Calculated properties

fluorinated beta-Ga2O3(010), 11.6 F/nm², reaction Ga(hfac)3* → Ga vacancy + Ga(hfac)3(g) at a top Ga atom (originally bonded to 3 F and 2 O), 1.37 nm² cell; HSE06-D3(BJ)//r2SCAN+rVV10 (remark: not checked against measurements; a state may be metastable; crowded by its periodic images; the surface is metastable, as it has a lower form); ΔE_des of the etch product: 2.06 eV
(010) surface of YF3, reaction Y(C2H5)* + 2 F* → Y vacancy + YF2(C2H5)(g) at a top Y atom (originally bonded to 8 F), 1.66 nm² cell; r2SCAN+rVV10 (remark: not checked against measurements); ΔE_des of the etch product: 6.35 eV
α-AlF3(11-20), reaction Al(Me2amd)* + 2 F* → Al vacancy + AlF2(Me2amd)(g) (Me2amd = N,N'-dimethylacetamidinate) at a top Al atom (originally bonded to 5 F), 1.39 nm² cell; r2SCAN+rVV10 (remark: not checked against measurements); ΔE_des of the etch product: 4.78 eV
Cl-terminated m-HfO2(-111) (9.2 Cl nm⁻²), reaction Hf(NH3)2* + 4 Cl* → Hf vacancy + HfCl4(NH3)2(g) at a top Hf atom (originally bonded to 4 O and 3 Cl), 1.31 nm² cell; r2SCAN+rVV10 (remark: not checked against measurements; includes the strain of a crowded layer; may include a rearrangement of the surface); ΔE_des of the etch product: 1.90 eV
bare bixbyite In2O3(111), reaction InCl3(CH3CN)2* + 3 H* (on O) → In vacancy holding 3 H + InCl3(CH3CN)2(g) at a top In atom (originally bonded to 5 O), 1.78 nm² cell; r2SCAN+rVV10 (remark: not checked against measurements; a state may be metastable); ΔE_des of the etch product: 3.43 eV
(001) surface of SnF4, reaction Sn(hfac)2* + 2 F* → Sn vacancy + SnF2(hfac)2(g) at a top Sn atom (originally bonded to 6 F), 1.65 nm² cell; RPBE//r2SCAN+rVV10 (remark: not checked against measurements); ΔE_des of the etch product: -0.01 eV
amorphous Al2O3 with 7.2 F per nm², reaction Al(OCH3)3* → Al vacancy + Al(OCH3)3(g) at a top Al atom (originally bonded to 2 O and 2 F), 1.11 nm² cell; ωB97M-V//r2SCAN+rVV10 (remark: not checked against measurements; a state may be metastable; one patch of a glass that a learned potential made; the surface is metastable, as it has a lower form); ΔE_des of the etch product: 3.28 eV
(100) surface of HfF4, reaction Hf(HCOO)2* + 2 F* → Hf vacancy + HfF2(HCOO)2(g) at a top Hf atom (originally bonded to 6 F), 1.52 nm² cell; HSE06-D3(BJ)//r2SCAN+rVV10 (remark: not checked against measurements); ΔE_des of the etch product: 4.19 eV
HfF4(100) slab with one more HfF4 unit, reaction HfCl* + 3 F* → HfF3Cl(g) at the added Hf atom (originally bonded to 6 F), 1.52 nm² cell; RPBE//r2SCAN+rVV10 (remark: not checked against measurements); ΔE_des of the etch product: -0.25 eV
amorphous-state AlOF, reaction AlI* + 2 F* → Al vacancy + AlF2I(g) at a top Al atom (originally bonded to 4 F and 2 O), in a rebuilt form of the surface, 1.39 nm² cell; HSE06-D3(BJ)//r2SCAN+rVV10 (remark: not checked against measurements; one site of one small amorphous model); ΔE_des of the etch product: 5.45 eV
ZnF2(110), reaction ZnBr2* → Zn vacancy + ZnBr2(g) at a top Zn atom (originally bonded to 5 F), 1.65 nm² cell; HSE06-D3(BJ)//r2SCAN+rVV10 (remark: not checked against measurements); ΔE_des of the etch product: 2.75 eV
(01-12) surface of InF3, reaction InBr* + 2 F* → In vacancy + InF2Br(g) at a top In atom (originally bonded to 6 F), 1.17 nm² cell; rev-vdW-DF2//r2SCAN+rVV10 (remark: not checked against measurements); ΔE_des of the etch product: 3.98 eV
(110) surface of NiF2, reaction NiCl* + F* → Ni vacancy + NiFCl(g) at a top Ni atom (originally bonded to 5 F), 1.20 nm² cell; r2SCAN+rVV10 (remark: not checked against measurements; a state may be metastable); ΔE_des of the etch product: 5.07 eV
F-covered monoclinic ZrO2(-111), 18.0 F atoms/nm², reaction Zr(hfac)3* + F* → Zr vacancy + ZrF(hfac)3(g) at a top Zr atom (originally bonded to already come out onto the surface, 6.4 Å from its site, and has 6 F), in a rebuilt form of the surface, 1.33 nm² cell; r2SCAN+rVV10 (remark: not checked against measurements; crowded by its periodic images; the surface has many rebuilt forms, and lower ones may exist; the surface is metastable, as it has a lower form); ΔE_des of the etch product: 3.26 eV
(0001) surface of LaF3, reaction La(TMEDA)* + 3 F* → La vacancy + LaF3(TMEDA)(g) (TMEDA = tetramethylethylenediamine) at a top La atom (originally bonded to 9 F), 1.33 nm² cell; r2SCAN+rVV10 (remark: not checked against measurements); ΔE_des of the etch product: 5.85 eV
fluorinated hexagonal wurtzite (P6_3mc) ZnO(10-10) with 11.9 F/nm², reaction Zn(NH3)* + 2 F* → Zn vacancy + ZnF2(NH3)(g) at a top Zn atom (originally bonded to 4 F and 1 O), 1.34 nm² cell; rev-vdW-DF2//r2SCAN+rVV10 (remark: not checked against measurements; the surface is metastable, as it has a lower form); ΔE_des of the etch product: 2.35 eV
(10-14) surface of MgCl2, reaction Mg(CH3CN)* + 2 Cl* → Mg vacancy + MgCl2(CH3CN)(g) at a top Mg atom (originally bonded to 5 Cl), 1.56 nm² cell; RPBE//r2SCAN+rVV10 (remark: not checked against measurements); ΔE_des of the etch product: 1.57 eV
CuCl2(001), reaction CuI2* → Cu vacancy + CuI2(g) at a top Cu atom (originally bonded to 4 Cl), 1.67 nm² cell; r2SCAN+rVV10 (remark: not checked against measurements; a lower magnetic state may exist); ΔE_des of the etch product: 3.05 eV
ZrF4 (β polymorph), (100) surface, reaction Zr(OiPr)3* + F* → Zr vacancy + ZrF(OiPr)3(g) at a top Zr atom (originally bonded to 6 F), 1.54 nm² cell; rev-vdW-DF2//r2SCAN+rVV10 (remark: not checked against measurements; a state may be metastable); ΔE_des of the etch product: 3.03 eV
Cu(111) with a single adatom, reaction Cu(HCOO)* → Cu(HCOO)(g) at the added Cu atom (originally bonded to 3 Cu), 1.37 nm² cell; r2SCAN+rVV10 (remark: not checked against measurements); ΔE_des of the etch product: 3.41 eV
GaF3(01-12) slab with one more GaF3 unit, reaction Ga(CH3)3* → Ga(CH3)3(g) at the added Ga atom (originally bonded to 6 F), 2.01 nm² cell; HSE06-D3(BJ)//r2SCAN+rVV10 (remark: not checked against measurements; a state may be metastable); ΔE_des of the etch product: 1.92 eV